First-principles data

Q: What does ωB97M-V//ωB97X-D3(BJ) give for the gas-phase dissociative electron attachment e⁻ + Si(tBu)F2 → SiF2⁻ + tBu (remark: not checked against measurements)?
A: The thermochemical threshold Eth(0 K) is 1.03 eV.

Q: What does transition-state theory on r2SCAN-D4//PBE0-D3(BJ) give for the gas-phase reaction AsF3 + H2O → AsF2(OH) + HF (remark: not checked against measurements; the barrier from the reactants' complex may be much higher)?
A: The log10 of the rate per molecule in s⁻¹ at a co-reactant partial pressure of 100 Pa and 200 °C is -4.2, the log10 of the rate per molecule in s⁻¹ at a co-reactant partial pressure of 100 Pa and 300 °C is -3.0 and the log10 of the rate per molecule in s⁻¹ at a co-reactant partial pressure of 100 Pa and 400 °C is -2.1.

Task: estimate the DFT (r2SCAN) result for an O atom (bonded to 2 In and 1 Ga; 3.39 Å from the defect) at an O vacancy (charge 0; the missing O was bonded to 3 In and 1 Zn; nearest metals Zn at 1.6 Å, In at 1.6 Å, In at 2.3 Å, In at 2.5 Å and Ga at 3.6 Å) in amorphous InGaZnO4 (a-InGaZnO4) (remark: such values missed their lab check; a learned potential made the glass).
Answer: nuclear quadrupole coupling constant C_Q of ¹⁷O 5.20 MHz and quadrupole asymmetry parameter η 0.06

Task: estimate the PBEsol ΔSCF on r2SCAN+rVV10 geometries result for an O atom (in ClMoO2; bonded to Mo; one of 2 alike) of the adsorbed product of the step Ge-H* + MoO2Cl2 → Ge-MoO2Cl* + HCl on Ge(100)-(2×1):H with H–Ge–Ge–H dimers (coverage 0.78 per nm²) (remark: its lab check passed, but had no case like this; the product may have lower forms; less sure, as electrons probably drifted into a level that the hole pulls down).
Answer: EB(O 1s) (adsorbate-free surface E_vac = 0, calibrated to one experimental line) 535.13 eV

Task: estimate the ωB97M-V/C-PCM//B3LYP-D4 result for neutral Zr–O bond hydrolysis in Zr(OH)2F–OZr(OH)3 (ZrO2 cluster model) in water (3 further explicit waters, in pure water, hydrolysis) (remark: this method missed its lab check; the change with temperature is unreliable; the metal has fewer neighbors than in many solids, so may react far more easily than its film; the metal may hold too few waters; ωB97M-V's barriers on metals are below measured ones; forms with a further bridge, which can be much lower, were left out).
Answer: common logarithm of the transition-state theory (TST) rate per bond per second in pure water at 80 °C 2.1 and common logarithm of the transition-state theory (TST) rate per bond per second in pure water at 160 °C 3.9

Task: estimate the PBEsol ΔSCF on r2SCAN+rVV10 geometries result for a C atom (in C9H21O3Ti; bonded to H, O and 2 C; one of 3 alike) of the adsorbed product of the step O-H* + Ti(OiPr)4 → O-Ti(OiPr)3* + iPrOH on monoclinic HfO2(-111) hydroxylated to 2.3 bridged and 2.3 terminal OH groups/nm² (coverage 0.76 per nm²) (remark: its lab check passed, but had no case like this; the product may have lower forms).
Answer: EB(C 1s) (adsorbate-free surface E_vac = 0, calibrated to one experimental line) 291.46 eV

Q: What does LAK on r2SCAN geometries give for an In atom (neighbours O at 2.04, 2.05, 2.10 and 2.28 Å; nearest metal Ga at 3.07 Å; 2.33 Å from the defect) at an O vacancy holding one H (charge 0; as H on metal; the missing O was bonded to 3 In and 1 Ga; nearest metals In at 1.6 Å, Ga at 2.2 Å, In at 2.3 Å, In at 3.3 Å and Ga at 3.6 Å) in amorphous In-Ga-O with In:Ga = 1:1 (remark: not checked against measurements; a learned potential made the glass; the isotropic part lacks core polarization; this form is never the stable one in HSE06)?
A: The ¹¹⁵In isotropic hyperfine coupling constant is 655 MHz, the smallest-magnitude principal value of the ¹¹⁵In hyperfine tensor is 605 MHz, the principal ¹¹⁵In hyperfine coupling constant of intermediate magnitude is 609 MHz and the ¹¹⁵In A-tensor principal value (largest by absolute value) is 752 MHz.

Task: estimate the optB88-vdW//rev-vdW-DF2 result for the elementary step HCHO* + * → HCO* + H* on Mo(111) (remark: not checked against measurements).
Answer: reaction energy with each species adsorbed separately 0.11 eV

Q: What does r2SCAN+rVV10 give for pinacolborane adsorbed on methylated amorphous SiO2 (a model of SiOCH), with 2.8 Si-CH3 and 1.4 OH per nm² (1.45 nm² cell) (remark: not checked against measurements; one patch of a glass that a learned potential made; the slab may have a lower form)?
A: The molecular adsorption energy (negative if bound) is -0.77 eV.

Q: What does r2SCAN+rVV10 give for an M-phase (P21/c) ZrO2 (110) film with 8 layers of metal ions and vacuum on both sides (with 1 × (O replaced by 2 Cl) on each face per 39 Å² cell) (remark: not checked against measurements)?
A: The average cation Bader charge in cation layer 1 from the surface (averaged over both surfaces) is 2.60 e, the average cation Bader charge in cation layer 2 from the surface (averaged over both surfaces) is 2.66 e, the average cation Bader charge in cation layer 3 from the surface (averaged over both surfaces) is 2.67 e and the average cation Bader charge in cation layer 4 from the surface (averaged over both surfaces) is 2.67 e.

Q: What does r2SCAN+rVV10 give for the reaction Al-O + H2 → Al-H + H-O of one molecule with one Al-O bond in amorphous Al2O3 (at one 1.72 Å bond picked for a low transition state, with the attacked Al bonded to 4 O, and the leaving O to 3 Al at angles of 127° and 148° to the bond) (remark: a learned potential made the glass; other bonds change too; the attacked bond doesn't fully break; includes a lasting rearrangement of the glass)?
A: The ZPE(products) − ZPE(free reactant molecule) − ZPE(empty glass) is 0.27 eV.

Q: What does harmonic transition-state theory on r2SCAN+rVV10//rev-vdW-DF2 give for SiH4* → SiH3* + H* on O-precovered, Si-terminated tetragonal MoSi2(112) (7.3 O/nm²) (1.24 nm² cell) (remark: the same calculation in rev-vdW-DF2 missed its lab check on clean surfaces' barriers; the layer has a lower arrangement that the search missed; the surface itself rearranges; counts from the reactant's rearranged layer; may include a further rebuilding of the surface)?
A: The log10 of the probability of reaction per impinging gas molecule at 300 °C, provided the layer does not block it is -6.6.

Q: What does transition-state theory on r2SCAN+rVV10 give for bis(cyclopentadienyl)dihydridomolybdenum adsorbed on clean W(110) surface (1.13 nm² cell, gas at 10 Pa) (remark: the adsorbed molecule has a nearly broken bond)?
A: The log₁₀ of the equilibrium fractional surface coverage of the undissociated molecule at 250 °C, reactions excluded is 0.0.

Q: What does PBEsol + Landauer transport give for the fcc Rh(111) / ~15 Å melt-quenched TaN / fcc Rh(111) junction (the lowest in energy of 3 small samples, listed from the bottom up, close-packed rows parallel, the two leads aligned) (remark: the same calculation in r2SCAN missed its lab check on sharp joins of pure metals; a learned potential made the glass)?
A: The specific resistance is 7.24 fΩ m², the mean electron reflection probability is 94.1 % and the areal Landauer conductance is 0.1300 ×10¹⁵ S/m².

Task: estimate the a collision-limit estimate on CCSD(T)//PBE0-D3(BJ) result for the gas-phase reaction InH3(NHMe2) → InH3 + HNMe2 (remark: not checked against measurements).
Answer: maximum possible log10 k∞ at 200 °C, k∞ in s⁻¹ 6.9, maximum possible log10 k∞ at 300 °C, k∞ in s⁻¹ 8.6 and maximum possible log10 k∞ at 400 °C, k∞ in s⁻¹ 9.8

Q: What does r2SCAN+rVV10 give for a 6-atom Au nanocluster on the CH3-capped Si(111) surface, one CH3 per top Si atom (lowest heaped or upright form)?
A: The d_min(Au-Au) in the cluster is 2.59 Å, the shortest distance to a surface H atom is 2.49 Å, the Σq_Bader over the cluster atoms is -0.08 e, the ms of the cluster (Hirshfeld, net) is 0.0 Bohr magnetons and the adhesion energy relative to the free cluster frozen in its supported geometry (positive = bound) is 0.90 eV.

Task: estimate the TASK on r2SCAN+rVV10 geometries result for a (001)-oriented ferroelectric KNbO3 film (P4mm) sandwiched between short-circuited TiC(001) electrodes (17 cation planes thick, ending in NbO2, rock-salt TiC strained to fit the film, abrupt single-domain model) (remark: not checked against measurements; the electrode is strained by up to 8.1%; sensitive to the k-mesh; carriers spilled into the film in r2SCAN+rVV10, so barriers and fields reflect a pinned band edge, not the interface).
Answer: normal component of the electric field within the film (negative if directed against the polarisation) -1.2 MV/cm

Task: estimate the ωB97M-V/SMD//B3LYP-D4 result for the aqueous cleavage of the Si-Si bond of Si(SiH3)(PH2)(OH)-SiH3 (a cluster model of silicon with phosphorus) by OH⁻ (3 further explicit waters, etchant at 1 mol/L, associative path) (remark: this method missed its lab check; the change with temperature is unreliable).
Answer: largest free energy barrier at 80 °C measured from the reactants or any preceding minimum 60.7 kJ/mol and log10 of the Eyring rate constant per bond (s⁻¹) at 80 °C and 1 M etchant 3.9

Task: estimate the RPBE result for the Ni vacancy on Ni/Si-terminated fluorite NiSi2(110) (ideal cut) (remark: the same calculation in r2SCAN missed its lab check on pure metals' adatoms; its lowest form is Si vacancy plus Si on Ni's site; a lower path may exist; this ideal face wouldn't be stable in equilibrium).
Answer: Em∥, migration barrier in the [-110] direction 1.23 eV and E_saddle (along [-110], relative to the unreconstructed defect) 1.02 eV

Task: estimate the rev-vdW-DF2//r2SCAN+rVV10 result for MoCl5 adsorbed on a full inhibitor layer of ethanol (bound by EtOH → C2H5O* + ½ H2; 4.7 per nm²) on clean Cu(111) surface (1.48 nm² cell) (remark: not checked against measurements; the inhibitors move aside, over an unknown barrier).
Answer: molecular adsorption energy (negative if bound) -2.10 eV

Task: estimate the r2SCAN+rVV10 result for MgCp2 adsorbed on amorphous Si3N4 with 4.3 NH2 and 4.3 NH per nm² (coverage 0.86 per nm², intact) (remark: partly dissociated, with a bond stretched by over 18%; one small patch, and a learned potential made the glass; the surface is metastable, as it has a lower form).
Answer: Bader charge on the adsorbate (net, positive for electron loss) 0.06 e and ΔE_vac on adsorption 1.31 eV

Task: estimate the ωB97M-V//ωB97X-D3(BJ) result for the gas-phase dissociation SiHBr2⁻ → SiHBr + Br⁻ (remark: not checked against measurements).
Answer: fragmentation energy at 0 K 1.88 eV

Task: estimate the HSE06 on r2SCAN+rVV10 geometries result for Pca21-phase ZrO2 with scandium on 6.25% of its cation sites, 1.56% of its O sites vacant to compensate and a further 1.56% vacant without compensation (stress-free, one quasi-random Zr30Sc2O62 cell, uniform polarization reversal with oxygen crossing the cation planes, through Pbcm) (remark: not checked against measurements).
Answer: ferroelectric switching barrier 163.4 meV per formula unit

Q: What does RPBE//rev-vdW-DF2 give for C2H4 adsorbed on Mo/N-terminated β-Mo2N(001) (remark: the same calculation in rev-vdW-DF2 missed its lab check)?
A: The energy of adsorption (negative = exothermic) is -0.49 eV and the formation energy (reference species: CH4(g), H2(g)) is 1.93 eV.